Simulation summary

When the (0001) facet of Ba₃Si₆O₁₂N₂ [P3̄, trigonal] is calculated with r2SCAN, the specific surface energy is 0.9 J m-2. We ran r2SCAN on the (0001) facet of Al₃ErBaSiO₃N₄ [P6₃mc, hexagonal] (remark: may be polar) and found that its specific surface energy is 2.3 J m-2. We ran r2SCAN+rVV10 on the (100) surface of zinc-blende InAs [F-43m] and found that its specific surface energy is 0.9 J m-2. In experiments on InAs (F-43m), the surface energy is 0.43 J/m² (single crystal, (110) face, indentation). We ran r2SCAN+rVV10 on the (112̄0) facet of AlCdAsSe [R3m, rhombohedral] and found that its specific surface energy is 0.7 J m-2. When the (112) facet of beta-tantalum oxynitride is calculated with r2SCAN, the specific surface energy is 1.7 J m-2. When the (201̄) facet of SnBeAsP [Cc, monoclinic] is calculated with r2SCAN+rVV10, the specific surface energy is 1.1 J m-2. When the (331) facet of C15 Rh₂Y is calculated with r2SCAN, the specific surface energy is 1.9 J m-2. When the (100) facet of BiNb₅ [P4₂/mmc, tetragonal] is calculated with r2SCAN, the specific surface energy is 1.9 J m-2. When the (100) surface of MgCd2Te3 [Imm2] is calculated with r2SCAN+rVV10, the specific surface energy is 0.4 J m-2. When the (310) facet of MoSr₃N₄ [C2/c, monoclinic] is calculated with r2SCAN, the specific surface energy is 0.8 J m-2. We ran r2SCAN+U on the (01-1) surface of LiCo(PO4)(OH) [P-1] (no spin) (remark: may be polar) and found that its specific surface energy is 1.3 J m-2. When the (201̄) facet of Lu₅SbTe₅ [C2/m, monoclinic] is calculated with r2SCAN, the specific surface energy is 0.5 J m-2.